Computed values

formula	symmetry	case	theory	remark	VBM depth below vacuum [eV]
InAlPSb	R3m	(11-20) surface, 8.4 Å film	DFT-PBEsol	-	4.95
HfGeO4	Cmmm	(010) surface, 9.9 Å film	DFT (r2SCAN)	-	7.28
In2SnS	I-42d	(110) surface, 8.8 Å film	MS0	-	4.65
(100) InAl₂NP₂ surface	I4̄m2	9.4 Å film	r2SCAN+SOC	-	4.95
InCrS₃	-	neutral S vacancy (V(S)) (next to 1 Cr and 2 In) in a sheet, 20-atom cell	DFT (r2SCAN)	doubtful	6.16
(101) Cs₂TeCl₄I₂ surface	I4/mmm	18.8 Å film	HISS+SOC	-	6.29
(100) ordered Mg₀.₂Cd₀.₄Zn₀.₄S surface	Imm2	7.9 Å film	hybrid DFT (HSE06)	-	6.60
(100) ordered Cd₀.₅Hg₀.₅S surface	P4̄m2	18.6 Å film	DFT (r2SCAN)	-	5.96
(112̄0) RbGaPH surface	P3m1	5.9 Å film	DFT (r2SCAN)	-	3.66
(001) CsBH₄ surface	F4̄3m	7.2 Å film	DFT-PBEsol	-	6.37
AgInS2	Pmn21	(100) surface, 10.3 Å film	hybrid DFT (HSE06)	-	6.19
(010) Cs₂GeSeTe surface	P2₁/m	4.4 Å film	DFT-PBEsol	-	2.96
(100) ordered Mg₀.₄Zn₀.₆S surface	I4̄m2	7.7 Å film	DFT (LDA)	-	6.24
(110) CsBr₂ surface	I4/mmm	10.3 Å film	hybrid DFT (HSE06)	-	6.26
(112̄0) NaInSe₂ surface	R3̄m	7.9 Å film	DFT (r2SCAN)	-	5.67
ordered Sn₀.₅Ge₀.₅Se₂	-	ultrathin sheet	hybrid DFT (HSE06)	-	6.38
(010) Cs₂OsO₂F₄ surface	C2/m	6.3 Å film	HSEsol+SOC	-	5.98
(100) Zn₆S₅Te surface	C2	17.4 Å film	hybrid DFT (HSE06)	-	6.25
(100) ordered Sr₀.₂Ca₀.₈S surface	C2/m	17.5 Å film	DFT (LDA)	-	4.66
(110) MgZn₂Te₃ surface	C222₁	5.9 Å film	DFT (r2SCAN)	-	5.92
(010) FrPbBi surface	Imm2	10.8 Å film	hybrid DFT (HSE06)	-	3.53
ordered GaSe₀.₅S₀.₅	-	Bi substituting for Se (Bi(Se)) in a sheet, 1 in 8	hybrid DFT (HSE06)	doubtful	5.99
SrMg2O3	Immm	(100) surface, 6.7 Å film	HISS+SOC	-	5.88
(100) BaAl₂Te₄ surface	P4/nbm	12.7 Å film	DFT (r2SCAN)	-	5.71